Calculated properties

harmonic transition-state theory on optB88-vdW//rev-vdW-DF2 gives the loss of one O atom from adsorbed O3 to the Ir(111) surface, leaving O2* and O*, at a CO precoverage of 7.8 per nm² (surface cell area 1.03 nm²) (remark: the same calculation in rev-vdW-DF2 missed its lab check on clean surfaces' barriers; the layer rearranges into a higher form than its reference, and a lower one may exist; an adsorbed state may be short-lived; it may split as it lands; no saddle, as the path falls straight to the products) a log10 of the forward rate constant in s⁻¹ (200 °C) of 13.0, a log10 of the forward rate constant in s⁻¹ (300 °C) of 13.1 and a log10 of the forward rate constant in s⁻¹ (400 °C) of 13.1.